First-principles data

- MoW3O12 (Pm), +0.8% biaxial strain in the (001) plane: DFT (PBEsol) elastic strain energy 1.673 meV/atom, mean in-plane stress σ∥ (positive = tensile) 2.400 GPa
- magnesium germanium phosphide (MgGeP2) (I-42d), -1% (100) biaxial strain: r2SCAN+D3(BJ)-ATM elastic strain energy 1.464 meV/atom, mean in-plane stress σ∥ (positive = tensile) -1.086 GPa
- Mg2Cd3Se5 (I-4m2), -0.5% (001) biaxial strain: PBEsol+D3 elastic strain energy 0.169 meV/atom, mean in-plane stress σ∥ (positive = tensile) -0.208 GPa
- L12 Mn3Ge (Pm-3m), +2% biaxial strain in the (001) plane: hybrid DFT (HSE06) (remark: doubtful) elastic strain energy 5.015 meV/atom, mean in-plane stress σ∥ (positive = tensile) 2.078 GPa
- FeSi-type ruthenium monosilicide, uniaxially strained by +3% along [001]: CHGNet 0.3.0 (machine-learned potential) elastic strain energy -8.479 meV/atom, uniaxial stress (+ tensile, − compressive) 0.112 GPa
- hexagonal mercury oxide, +3% (11-20) biaxial strain: BLYP+D3 elastic strain energy 10.82 meV/atom, mean in-plane stress σ∥ (positive = tensile) 3.480 GPa
- Ge3C (R-3m), +2.4% biaxial strain in the (0001) plane, other dimensions held: MACE-MPA-0 (machine-learned potential) elastic strain energy 8.948 meV/atom, mean in-plane stress σ∥ (positive = tensile) 3.374 GPa
- BaCaBi2O4I2 (Amm2), +2% (001) biaxial strain: DFT (r2SCAN) elastic strain energy 6.314 meV/atom, mean in-plane stress σ∥ (positive = tensile) 2.099 GPa
- LaLuCu2O2Se2 (P4mm), -2% biaxial strain in the (100) plane: MACE-MPA-0 (machine-learned potential) elastic strain energy 5.249 meV/atom, mean in-plane stress σ∥ (positive = tensile) -2.375 GPa
- Ba3SrAg4Se6 (Cm), -1% (100) biaxial strain: PET-OMat-S (machine-learned potential) elastic strain energy 1.310 meV/atom, mean in-plane stress σ∥ (positive = tensile) -0.754 GPa
- ScMoN3 (Ama2), +4.5% (100) biaxial strain: MACE-MPA-0 (machine-learned potential) elastic strain energy 19.64 meV/atom, mean in-plane stress σ∥ (positive = tensile) 4.403 GPa
- 2H-tungsten diselenide, uniaxially strained by -1.5% along [11-20]: PET-OMAD-S+D3(BJ) (machine-learned potential) elastic strain energy 2.757 meV/atom, uniaxial stress (+ tensile, − compressive) -3.133 GPa
- w-boron nitride, +2.25% shear deformation between [11-20] and [1-100]: PBEsol+D3(BJ) elastic strain energy 3.798 meV/atom, σ_shear 9.282 GPa
- RbK5P2 (P3m1), +1.5% (0001) biaxial strain: Hartree-Fock elastic strain energy 1.862 meV/atom, mean in-plane stress σ∥ (positive = tensile) 0.486 GPa
- GaAl2B2N5 (Cm), +1.8% shear deformation between [001] and [010]: DFT (r2SCAN) elastic strain energy 1.484 meV/atom, σ_shear 3.073 GPa
- zirconium(IV) nitride (Zr3N4) (R-3m), -0.8% (0001) biaxial strain: DFT (LDA) elastic strain energy 2.237 meV/atom, mean in-plane stress σ∥ (positive = tensile) -3.782 GPa